Calculated properties

ordered InP0.5Sb0.5 [P3m1] was studied in RPBE, where its lowest ω_opt(Γ) (< 0 if imaginary) equals 40.09 cm^-1.
Within PET-OMat-S (machine-learned potential), BiCo6InN2 [P4/mmm] is found to have a lowest ω_opt(Γ) (< 0 if imaginary) of 63.96 cm^-1.
In the lab, Hf0.5Ti0.5O2 (orthorhombic, Pbcn) shows a refractive index of 2.2 (film, at 550 nm, annealed, XPS Hf:Ti 0.38:0.62). ordered Hf0.5Ti0.5O2 [I-4m2] (+1.5% biaxial strain parallel to (001), zero out-of-plane strain) was studied in PBE, where its lowest ω_opt(Γ) (< 0 if imaginary) equals -204.7 cm^-1, its ⟨ε∞⟩ equals 5.433, its n∞ (orientational average) equals 2.331 and its birefringence Δn (ne − no) equals -0.137.
ordered Zn0.5Cd0.5Te [P-4m2] (+3.6% biaxial strain parallel to (001), zero out-of-plane strain) was studied in PBEsol+D3(BJ)+U, where its lowest ω_opt(Γ) (< 0 if imaginary) equals 44.84 cm^-1.
ordered CuSe0.5Te0.5 [P-6m2] was studied in PET-OMat-S (machine-learned potential), where its lowest ω_opt(Γ) (< 0 if imaginary) equals 84.79 cm^-1.
In3PAs2 [Pmm2] (-1% (001) biaxial strain) was studied in r2SCAN, where its lowest ω_opt(Γ) (< 0 if imaginary) equals 41.06 cm^-1.
Within PBEsol, Pb2SnTiO6 [Pmm2] is found to have a lowest ω_opt(Γ) (< 0 if imaginary) of -34.54 cm^-1, a ⟨ε∞⟩ of 6.478 and a n∞ (orientational average) of 2.545.
When Pb0.5Sr0.5TiO3 (alloy) is measured, the refractive index is 2.27 (film, at 532 nm). PbSrTi2O6 [P4mm] was studied in PBEsol, where its lowest ω_opt(Γ) (< 0 if imaginary) equals -68.75 cm^-1, its ⟨ε∞⟩ equals 6.995, its n∞ (orientational average) equals 2.645 and its birefringence Δn (ne − no) equals -0.118.
Mg6S5Te [P3m1] was studied in PBEsol, where its lowest ω_opt(Γ) (< 0 if imaginary) equals 28.15 cm^-1.
Ru2B3 [P63/mmc] (-0.5% (0001) biaxial strain) was studied in PET-MAD-S 1.6 (machine-learned potential), where its lowest ω_opt(Γ) (< 0 if imaginary) equals 107.0 cm^-1.
ordered CuIn0.5Ga0.5O2 [P2/m] was studied in PBEsol, where its lowest ω_opt(Γ) (< 0 if imaginary) equals 49.03 cm^-1.
Ba2ScTaO6 [P4/mmm] was studied in PBE, where its lowest ω_opt(Γ) (< 0 if imaginary) equals -107.3 cm^-1.